First-principles data

Task: estimate the LDA result for Ag substituting for Al in ZnAl2O4 spinel in Fd-3m (6.25% Ag).
Answer: cell spin magnetic moment 2 μ_B and maximum site-projected spin moment 0.699 μ_B

Task: estimate the r²SCAN+D3(BJ) result for Si substituting for As in Al6N5As in R3 (1 in 4).
Answer: cell spin magnetic moment 1 μ_B and maximum site-projected spin moment 0.237 μ_B

Q: What does r²SCAN+D3(BJ)-ATM give for oxygen substituting for fluorine ($\mathrm{O_{F}}$) (site 1 of 3) in monoclinic zinc indium fluoride (ZnInF$_{5}$) in No. 15 (1 in 20)?
A: The cell spin magnetic moment is 1 μ_B and the maximum site-projected spin moment is 0.844 μ_B.

Task: estimate the r2SCAN result for Te substituting for Ta in NiTa2O6 in P42/mnm (1 in 8) (remark: doubtful: the moment doesn't fit the electron count, so bands are partly filled on this k-mesh).
Answer: cell spin magnetic moment 7.667 μ_B and maximum site-projected spin moment 1.687 μ_B

Q: What does rVV10 give for a neutral vacant molybdenum site ($\mathrm{Va_{Mo}}$) (site 4 of 4) in orthorhombic ordered MoS$_{0.5}$Se$_{1.5}$ in No. 25 (48-atom cell) (remark: doubtful: the moment doesn't fit the electron count, so bands are partly filled on this k-mesh)?
A: The cell spin magnetic moment is 1.83 μ_B and the maximum site-projected spin moment is 0.131 μ_B.

Q: What does PBEsol give for magnesium substituting for iron ($\mathrm{Mg_{Fe}}$) in cubic francium sodium iron chloride (Fr$_{2}$NaFeCl$_{6}$) in No. 225 (1 in 4)?
A: The cell spin magnetic moment is 14 μ_B and the maximum site-projected spin moment is 3.699 μ_B.

Task: estimate the r2SCAN result for Si substituting for Ga in TlGaF6 in R-3 (1 in 4) (remark: doubtful).
Answer: cell spin magnetic moment 0.407 μ_B and maximum site-projected spin moment 0.033 μ_B

Q: What does LAK give for iridium substituting for vanadium ($\mathrm{Ir_{V}}$) in scheelite-type yttrium orthovanadate in No. 88 (25% Ir)?
A: The cell spin magnetic moment is 2 μ_B and the maximum site-projected spin moment is 1.194 μ_B.

Q: What does LDA give for platinum substituting for aluminum ($\mathrm{Pt_{Al}}$) (next to 1 C and 3 N) in rhombohedral Al$_{6}$C$_{3}$N$_{2}$ in No. 166 (1 in 24) (remark: doubtful: the moment doesn't fit the electron count, so bands are partly filled on this k-mesh)?
A: The cell spin magnetic moment is 0.844 μ_B and the maximum site-projected spin moment is 0.310 μ_B.

Q: What does PBEsol+SOC give for a neutral vacant uranium site ($\mathrm{Va_{U}}$) in monoclinic barium calcium uranium oxide (Ba$_{2}$CaUO$_{6}$) in No. 14 (40-atom cell)?
A: The cell spin magnetic moment is 5.96 μ_B, the maximum site-projected spin moment is 0.794 μ_B and the largest orbital moment magnitude on any atom is 0.004 μ_B.

Task: estimate the HSE06 result for platinum substituting for rhodium ($\mathrm{Pt_{Rh}}$) in tetragonal manganese rhodium sulfide (MnRh$_{2}$S$_{4}$) in No. 141 (1 in 8) (remark: doubtful).
Answer: cell spin magnetic moment 0.000 μ_B and maximum site-projected spin moment 4.378 μ_B

Task: estimate the mBEEF result for bismuth substituting for selenium ($\mathrm{Bi_{Se}}$) in orthorhombic Na$_{3}$NbS$_{2}$Se$_{2}$ in No. 42 (1 in 8).
Answer: cell spin magnetic moment 0.998 μ_B and maximum site-projected spin moment 0.345 μ_B